Simulation summary

* CoRh2Ga3 [#123]: r²SCAN number of electrons in occupied 4p states per Ga atom 2.2, centre of gravity of the occupied Ga 4p states with respect to the Fermi energy -4.76 eV
* Ba3CaSi2O8 [P-3m1]: r²SCAN number of electrons in occupied 5p states per Ba atom 5.9, occupied Ba 5p band center relative to the valence band maximum -10.61 eV, number of electrons in occupied 3p states per Si atom 0.9, occupied Si 3p band center relative to the valence band maximum -3.36 eV, number of electrons in occupied 2p states per O atom 5.3, occupied O 2p band center relative to the valence band maximum -1.89 eV
* La2CoIr3Si4 [#115]: r²SCAN number of electrons in occupied 5d states per La atom 2.3, centre of gravity of the occupied La 5d states with respect to the Fermi energy -3.08 eV, number of electrons in occupied 4f states per La atom 0.2, centre of gravity of the occupied La 4f states with respect to the Fermi energy -2.28 eV, number of electrons in occupied 3d states per Co atom 7.9, centre of gravity of the occupied Co 3d states with respect to the Fermi energy -1.96 eV
* Ru2HfIn [#123]: r²SCAN number of electrons in occupied 4d states per Ru atom 7.5, centre of gravity of the occupied Ru 4d states with respect to the Fermi energy -1.97 eV, number of electrons in occupied 5d states per Hf atom 2.8, centre of gravity of the occupied Hf 5d states with respect to the Fermi energy -2.68 eV, number of electrons in occupied 5s states per In atom 1.0, centre of gravity of the occupied In 5s states with respect to the Fermi energy -6.63 eV
* AgGa5Se4S4 [#111]: r²SCAN number of electrons in occupied 4d states per Ag atom 9.8, occupied Ag 4d band center relative to the valence band maximum -3.40 eV, number of electrons in occupied 4s states per Ga atom 1.0, occupied Ga 4s band center relative to the valence band maximum -8.22 eV, number of electrons in occupied 4p states per Ga atom 1.7, number of electrons in occupied 4p states per Se atom 4.5
* Sr2ZnFeO6 [#225]: r²SCAN+U number of electrons in occupied 3d states per Zn atom 9.8, centre of gravity of the occupied Zn 3d states with respect to the Fermi energy -4.91 eV, number of electrons in occupied 3d states per Fe atom 5.6, centre of gravity of the occupied Fe 3d states with respect to the Fermi energy -5.28 eV, number of electrons in occupied 2p states per O atom 5.1, centre of gravity of the occupied O 2p states with respect to the Fermi energy -2.18 eV
* LuTiO3 [#62]: r²SCAN+U number of electrons in occupied 2p states per O atom 5.0, occupied O 2p band center relative to the valence band maximum -5.06 eV
* BaPdO(AsO4) [#15]: r²SCAN number of electrons in occupied 5p states per Ba atom 5.9, occupied Ba 5p band center relative to the valence band maximum -10.55 eV, number of electrons in occupied 4d states per Pd atom 8.2, occupied Pd 4d band center relative to the valence band maximum -2.50 eV, number of electrons in occupied 4s states per As atom 0.5, occupied As 4s band center relative to the valence band maximum -8.46 eV
* Zr4Nb2Ge3C3 [#15]: r²SCAN number of electrons in occupied 4p states per Ge atom 2.8, centre of gravity of the occupied Ge 4p states with respect to the Fermi energy -3.12 eV, number of electrons in occupied 2p states per C atom 3.2, centre of gravity of the occupied C 2p states with respect to the Fermi energy -3.88 eV
* C6H22Cl4N2Sn [#2]: r²SCAN+rVV10 number of electrons in occupied 2p states per N atom 3.5, occupied N 2p band center relative to the valence band maximum -6.94 eV, number of electrons in occupied 1s states per H atom 0.7, occupied H 1s band center relative to the valence band maximum -5.50 eV, number of electrons in occupied 5s states per Sn atom 1.1, occupied Sn 5s band center relative to the valence band maximum -6.19 eV
* C13H12BrCl2NO5 [#2]: r²SCAN+rVV10 number of electrons in occupied 2p states per N atom 3.0, occupied N 2p band center relative to the valence band maximum -6.27 eV, number of electrons in occupied 4p states per Br atom 5.0, occupied Br 4p band center relative to the valence band maximum -2.80 eV, number of electrons in occupied 3p states per Cl atom 5.0, occupied Cl 3p band center relative to the valence band maximum -3.72 eV
* Sr3Ga2Ge4 [C2/m]: r²SCAN number of electrons in occupied 4s states per Ga atom 1.2, centre of gravity of the occupied Ga 4s states with respect to the Fermi energy -6.69 eV, number of electrons in occupied 4p states per Ga atom 2.5, centre of gravity of the occupied Ga 4p states with respect to the Fermi energy -2.94 eV, number of electrons in occupied 4s states per Ge atom 1.4, centre of gravity of the occupied Ge 4s states with respect to the Fermi energy -8.81 eV
* RuPdZnAl [F-43m]: r²SCAN number of electrons in occupied 4d states per Ru atom 7.8, centre of gravity of the occupied Ru 4d states with respect to the Fermi energy -1.88 eV, number of electrons in occupied 4d states per Pd atom 9.4, centre of gravity of the occupied Pd 4d states with respect to the Fermi energy -3.74 eV, number of electrons in occupied 3d states per Zn atom 10, centre of gravity of the occupied Zn 3d states with respect to the Fermi energy -7.18 eV
* Ta3Mo2Mn [#65]: r²SCAN number of electrons in occupied 5d states per Ta atom 3.9, centre of gravity of the occupied Ta 5d states with respect to the Fermi energy -2.30 eV, number of electrons in occupied 4d states per Mo atom 5.4, centre of gravity of the occupied Mo 4d states with respect to the Fermi energy -2.17 eV, number of electrons in occupied 3d states per Mn atom 5.9, centre of gravity of the occupied Mn 3d states with respect to the Fermi energy -1.55 eV
* Ba7SbS5 [Cmcm]: r²SCAN+rVV10 number of electrons in occupied 3p states per S atom 5.5, centre of gravity of the occupied S 3p states with respect to the Fermi energy -3.50 eV
* CaLa2Bi2 [P4/mbm]: r²SCAN+rVV10 number of electrons in occupied 5d states per La atom 2.2, centre of gravity of the occupied La 5d states with respect to the Fermi energy -1.92 eV, number of electrons in occupied 4f states per La atom 0.2, centre of gravity of the occupied La 4f states with respect to the Fermi energy -1.53 eV, number of electrons in occupied 6s states per Bi atom 1.6, centre of gravity of the occupied Bi 6s states with respect to the Fermi energy -10.83 eV
* Zn11InGa [C2/m]: r²SCAN number of electrons in occupied 3d states per Zn atom 10, centre of gravity of the occupied Zn 3d states with respect to the Fermi energy -7.91 eV, number of electrons in occupied 5s states per In atom 1.7, centre of gravity of the occupied In 5s states with respect to the Fermi energy -4.99 eV, number of electrons in occupied 5p states per In atom 2.7, centre of gravity of the occupied In 5p states with respect to the Fermi energy -3.73 eV
* Ba2Ir2In3Sn [#8]: r²SCAN number of electrons in occupied 5p states per In atom 2.3, centre of gravity of the occupied In 5p states with respect to the Fermi energy -2.78 eV, number of electrons in occupied 5s states per Sn atom 1.5, centre of gravity of the occupied Sn 5s states with respect to the Fermi energy -7.54 eV, number of electrons in occupied 5p states per Sn atom 2.9, centre of gravity of the occupied Sn 5p states with respect to the Fermi energy -2.97 eV
* Eu2Te4O11 [#15]: r²SCAN number of electrons in occupied 5d states per Eu atom 1.1, occupied Eu 5d band center relative to the valence band maximum -3.32 eV, number of electrons in occupied 4f states per Eu atom 6.2, occupied Eu 4f band center relative to the valence band maximum -1.07 eV, number of electrons in occupied 5s states per Te atom 1.3, occupied Te 5s band center relative to the valence band maximum -8.18 eV
* PdAg2Ga8 [C2/m]: r²SCAN number of electrons in occupied 4p states per Ga atom 2.0, centre of gravity of the occupied Ga 4p states with respect to the Fermi energy -4.08 eV
* LaY4Cu5 [#123]: r²SCAN number of electrons in occupied 5d states per La atom 2.5, centre of gravity of the occupied La 5d states with respect to the Fermi energy -1.82 eV, number of electrons in occupied 4f states per La atom 0.2, centre of gravity of the occupied La 4f states with respect to the Fermi energy -1.39 eV, number of electrons in occupied 4d states per Y atom 2.2, centre of gravity of the occupied Y 4d states with respect to the Fermi energy -1.98 eV
* Ni2PtCu2Zn2 [#12]: r²SCAN number of electrons in occupied 3d states per Ni atom 9.0, centre of gravity of the occupied Ni 3d states with respect to the Fermi energy -1.53 eV, number of electrons in occupied 5d states per Pt atom 9.2, centre of gravity of the occupied Pt 5d states with respect to the Fermi energy -3.73 eV, number of electrons in occupied 3d states per Cu atom 9.8, centre of gravity of the occupied Cu 3d states with respect to the Fermi energy -3.15 eV
* K2TeAt4 [#139]: r²SCAN+rVV10 number of electrons in occupied 3p states per K atom 6.0, occupied K 3p band center relative to the valence band maximum -13.77 eV, number of electrons in occupied 5s states per Te atom 2.0, occupied Te 5s band center relative to the valence band maximum -10.54 eV, number of electrons in occupied 5p states per Te atom 3.9, occupied Te 5p band center relative to the valence band maximum -2.34 eV
* BaLaCuTe3 [#63]: r²SCAN+rVV10 number of electrons in occupied 5p states per Ba atom 6.0, occupied Ba 5p band center relative to the valence band maximum -13.41 eV, number of electrons in occupied 5d states per La atom 2.0, number of electrons in occupied 4f states per La atom 0.2, occupied La 4f band center relative to the valence band maximum -1.22 eV, number of electrons in occupied 3d states per Cu atom 9.8
* C13H12MnN8 [P-1]: r²SCAN+rVV10 number of electrons in occupied 3d states per Mn atom 5.2, occupied Mn 3d band center relative to the valence band maximum -2.15 eV, number of electrons in occupied 2p states per C atom 2.7, occupied C 2p band center relative to the valence band maximum -5.98 eV, number of electrons in occupied 2p states per N atom 3.3, occupied N 2p band center relative to the valence band maximum -5.58 eV
* CeCu2Si2 [#139]: r²SCAN number of electrons in occupied 3p states per Si atom 3.1, centre of gravity of the occupied Si 3p states with respect to the Fermi energy -3.35 eV
* Ti4RhBi2 [#140]: r²SCAN number of electrons in occupied 6p states per Bi atom 3.8, centre of gravity of the occupied Bi 6p states with respect to the Fermi energy -3.03 eV
* LiSc2SnO [#123]: r²SCAN number of electrons in occupied 2p states per O atom 5.1, centre of gravity of the occupied O 2p states with respect to the Fermi energy -6.38 eV
* YPt6Ge [#123]: r²SCAN number of electrons in occupied 4p states per Ge atom 2.5, centre of gravity of the occupied Ge 4p states with respect to the Fermi energy -5.41 eV
* CsVMo2O8 [P-3m1]: r²SCAN+U number of electrons in occupied 2p states per O atom 4.8, occupied O 2p band center relative to the valence band maximum -3.87 eV
* KNa2NiO2 [#14]: r²SCAN number of electrons in occupied 3p states per K atom 6.0, occupied K 3p band center relative to the valence band maximum -15.17 eV, number of electrons in occupied 3d states per Ni atom 8.5, occupied Ni 3d band center relative to the valence band maximum -1.90 eV, number of electrons in occupied 2p states per O atom 5.3, occupied O 2p band center relative to the valence band maximum -3.65 eV
* IrVTe4 [#8]: r²SCAN+rVV10 number of electrons in occupied 5d states per Ir atom 8.1, centre of gravity of the occupied Ir 5d states with respect to the Fermi energy -3.14 eV, number of electrons in occupied 3d states per V atom 3.9, centre of gravity of the occupied V 3d states with respect to the Fermi energy -1.56 eV, number of electrons in occupied 5s states per Te atom 1.9, centre of gravity of the occupied Te 5s states with respect to the Fermi energy -11.45 eV